Task: estimate the HSE06 result for a regular As–As bond with a single additional Cl atom, near the Al2O3/As-terminated In0.5Ga0.5As(001) interface (at a depth of 1.2 Å in In0.5Ga0.5As, measured from interface 1 between its upper As-terminated (001) face and Al2O3) (remark: one site in one model; one charge is only metastable; includes a wider rearrangement of the stack; this method missed its lab check).
Answer: transition level above valence band of In0.5Ga0.5As (+2/+1) -0.26 eV